Calculated properties

## Pt3SeS5 (#146)
SCAN+rVV10 results
formation energy: -0.57 eV per atom

## Li2MgCdP2 (P-4m2)
GGA-PBEsol results
formation energy: -0.62 eV per atom

## WRu2Ga (P4/mmm)
vdW-DF3-opt1 results
formation energy: -0.18 eV per atom

## SrSnV2O8 (P-3m1)
rSCAN results
remark: doubtful: it includes the strain energy of another functional's geometry
formation energy: -2.60 eV per atom

## YScIn2N4 (I4/mmm)
LDA results
formation energy: -1.05 eV per atom

## Ga5N3As2 (R3m)
rev-vdW-DF2 results
remark: doubtful: it includes the strain energy of another functional's geometry
formation energy: -0.15 eV per atom

## Ga4AsPSb2 (I-4)
PET-OMat-S (machine-learned potential) results
formation energy: -0.23 eV per atom

## Mg3BaO4 (#65)
PBEsol+D3(BJ) results
formation energy: -2.66 eV per atom

## ZnRbCsSe (#216)
r2SCAN+D3(BJ)-ATM results
formation energy: -0.65 eV per atom

## La2PtCu (Amm2)
r²SCAN results
formation energy: -0.74 eV per atom

## PtCoBaP2 (#119)
SevenNet-l3i5 (machine-learned potential) results
formation energy: -0.81 eV per atom

## Ca2RbCsAs2 (#99)
r²SCAN results
formation energy: -1.05 eV per atom